Computed values

Compound; Space group; Case; Theory; Remark; Result
YScPd; Pnma; (001) surface, 12.5 Å film; MS1; -; computed E_gap 0.00 eV
rhombohedral ordered CdS0.5Te0.5; #160; neutral vacant S site (Va_S) (site 3 of 4), 48-atom cell; HSE; -; "computed maximum gap around the Fermi energy 0.713 eV; computed occupied-unoccupied gap 0.713 eV"
Y2ScNiZn2; P2/m; -; r²SCAN; -; atomic volume 20.1 A^3/atom
monoclinic As3 Cd1 In2 P1 Sn1; #8; -; r²SCAN; -; atomic volume 27.7 A^3/atom
rhombohedral ordered In0.4Al0.6N; #160; neutral vacant Al site (Va_Al) (site 2 of 3), 40-atom cell, from the pure elements; r2SCAN+D3(BJ)-ATM; -; ΔEf 9.23 eV
LaHf2Ir2; I4/mmm; (100) surface, 6.7 Å film; HSE; doubtful: it includes the strain energy of another functional's geometry; surface energy γ 1.70 J/m^2
orthorhombic V-Pd compound V3Pd5; #65; neutral vacant Pd site (Va_Pd) (site 3 of 3), 32-atom cell; GGA-PBEsol; -; "DOS near EF (about ±0.4 eV) 1.091 states/eV per atom; spin polarisation in the vicinity of the Fermi level 2.03 %; total magnetization of the cell 0.206 μ_B; largest local spin magnetic moment μ_spin 0.398 μ_B"
Co4PdNi; Amm2; (110) surface, 5.4 Å film; GGA-PBEsol; -; "DOS near EF (about ±0.2 eV) 1.204 states/eV per atom; spin polarisation in the vicinity of the Fermi level -64.51 %; largest local spin magnetic moment μ_spin 1.902 μ_B"
monoclinic Al5 As6 Ga2 P1; #8; neutral Ga-on-Al antisite defect (Ga_Al) (site 5 of 5), 28-atom cell, from the pure elements; PET-MAD-S 1.6 (machine-learned potential); -; ΔEf 0.35 eV
orthorhombic Al4 As4 Ga1 P1 (0 1 0); #44; 10.0 Å film; DFT-LDA; -; IP 5.50 eV
trigonal Au2AgInSb (gold silver indium antimonide); #156; (11-20) slab, 4.3 Å film; r²SCAN; -; "mean NN distance 2.717 Å; geometric slab thickness excluding atomic radii 3.611 Å; shortest interatomic distance d_min 2.701 Å"
tetragonal BaV2P2 (barium vanadium phosphide); #139; substitutional S impurity at the P site (S_P), 1 in 10; GGA-PBEsol; -; DOS near EF (about ±0.4 eV) 0.634 states/eV per atom
HfPd4Zn5; P4/mmm; -; DFT-LDA; doubtful: it includes the strain energy of another functional's geometry; formation energy -0.47 eV/atom
rhombohedral Ba-Mg-Au compound BaMg2Au; #160; -; HSE; doubtful: it includes the strain energy of another functional's geometry; formation energy -0.39 eV/atom
Ta6Nb; R-3; (10-11) surface, 8.2 Å film; GGA-PBEsol; -; surface energy γ 2.88 J/m^2
MgTiN2; R-3m; (11-20) surface, 10.5 Å film; GGA-PBEsol; -; EA 3.55 eV